Computed values

Compound & System & Theory & Remark & Result \\
\hline
clean W(110) & reaction Hf(MeCp)2Me2 → C14H19Hf* + H* (by C-H scission; Hf(MeCp)2Me2 = dimethylbis(methylcyclopentadienyl)hafnium) at a full inhibitor layer of (dimethylamino)trimethylsilane (bound by SiMe3(NMe2) → SiC5H14N* + ½ H2; 2.0 per nm²), less one molecule per cell,, supercell area 1.48 nm², p_gas = 10 Pa & transition-state theory on optB88-vdW//r²SCAN+rVV10 & not checked against measurements; other bonds change too; with estimated vibrations & log10(net TOF / s⁻¹) at 150 °C, without competing reactions 4.1; log10(net TOF / s⁻¹) at 250 °C, without competing reactions 4.1; log10(net TOF / s⁻¹) at 350 °C, without competing reactions 4.0 \\
bare (100) face of TiN & TiBr4 adsorbed on a full inhibitor layer of butanethiol (bound by BuSH → C4H9S* + ½ H2; 5.6 per nm²), supercell area 1.78 nm², p_gas = 10 Pa & transition-state theory on r²SCAN+rVV10 & not checked against measurements; the reference layer relaxed to a lower form; with estimated vibrations & log10(equilibrium coverage) of the molecularly adsorbed species at 400 °C, as a fraction of sites and with reactions neglected -10.8 \\
clean Cu(111) & reaction HfCl4 → HfCl4* (between the inhibitors) at a full inhibitor layer of p-toluidine (bound by toluidine → C7H8N* + ½ H2; 4.0 per nm²), less one molecule per cell,, A = 1.48 nm² per cell & rev-vdW-DF2//r²SCAN+rVV10 & not checked against measurements; the inhibitors move aside, over an unknown barrier; the top may be a constrained point on the way into the layer & TS energy relative to separated reactants 0.25 eV; ΔE‡ (from the adsorbed state) 0.68 eV \\
clean Ru(0001) & tetrakis(dimethylamido)hafnium adsorbed on a full inhibitor layer of phenol (bound by phenol → C6H5O* + ½ H2; 2.5 per nm²), A = 1.57 nm² per cell & r²SCAN+rVV10 & not checked against measurements & energy of molecular adsorption, with negative values meaning bound -0.93 eV \\
non-crystalline SiO2 with 4.1 surface OH groups per square nanometer & reaction [C2H3O2]* + CoCp(CO)2 → [C2H3O2]Co(C5H5)(CO)* + CO (CoCp(CO)2 = dicarbonyl(cyclopentadienyl)cobalt) at a full inhibitor layer of acetic acid (bound by AcOH + OH* → C2H3O2* + H2O; 3.4 per nm²), less one molecule per cell,, supercell area 1.45 nm², p_gas = 10 Pa & transition-state theory on rev-vdW-DF2//r²SCAN+rVV10 & not checked against measurements; an unconfirmed saddle; one patch of a glass that a learned potential made; the slab has a lower form; with estimated vibrations & activation energy for reaction out of the adsorbed state from the Arrhenius equation at 250 °C 1.91 eV; log10 of the forward rate constant from the adsorbed state (s⁻¹) at 250 °C -5.6; log10 of the back-reaction rate constant in s⁻¹ at 250 °C 9.3; log10 of the probability of reaction per gas-surface collision at 250 °C -18.0 \\
HfO2(-111) (monoclinic, chlorinated, terminal Cl 2.3/nm², bridging Cl 6.9/nm²) & reaction Cl* + Hf(OtBu)4 → OtBu* + HfCl(OtBu)3 (Hf(OtBu)4 = tetrakis(tert-butoxo)hafnium), supercell area 1.31 nm², p_gas = 10 Pa & transition-state theory on HSE06-D3(BJ)//r²SCAN+rVV10 & not checked against measurements; includes the strain of a crowded layer & base-10 logarithm of the product desorption rate constant in s⁻¹ at 250 °C 11.3 \\